Computed values

[DFT (r2SCAN)] trigonal Cd3MgCo2O6 (P31m, No. 157) (remark: not the ground state): mean density of states in a window of roughly ±0.4 eV centred on EF = 0.351 states/eV per atom, spin polarisation in the vicinity of the Fermi level = -95.89 %, largest local magnetic moment (spin contribution) = 2.427 μ_B
[RPBE] tetragonal V2AgO4 (I41/amd, No. 141), ISPIN = 1 (remark: doubtful): mean density of states in a window of roughly ±0.4 eV centred on EF = 1.026 states/eV per atom
[PBE+D3(BJ)] W2MoReTe8 (Pm), at 2 GPa: mean density of states in a window of roughly ±0.4 eV centred on EF = 0.404 states/eV per atom
[LAK] W3Hf5Si6Ge2 (Pmm2), +2.4% uniaxial strain along [010]: mean density of states in a window of roughly ±0.4 eV centred on EF = 0.373 states/eV per atom, strain energy per atom = 4.554 meV/atom, σ (uniaxial, tension positive) = 3.399 GPa
[DFT (PBEsol)] monoclinic PdNiGe2 (P21/c, No. 14), -1.5% (001) biaxial strain: mean density of states in a window of roughly ±0.4 eV centred on EF = 0.329 states/eV per atom
[DFT (r2SCAN)] trigonal W2ReO9 (P-3m1, No. 164): mean density of states in a window of roughly ±0.4 eV centred on EF = 0.141 states/eV per atom
[WC] trigonal KBa2Nb3O9 (P-3m1, No. 164): mean density of states in a window of roughly ±0.4 eV centred on EF = 0.200 states/eV per atom
[DFT (PBEsol)] δ3-molybdenum mononitride, +1.6% (0001) biaxial strain: mean density of states in a window of roughly ±0.4 eV centred on EF = 0.388 states/eV per atom, strain energy per atom = 9.479 meV/atom, direction-averaged in-plane stress σip (positive for tension) = 9.593 GPa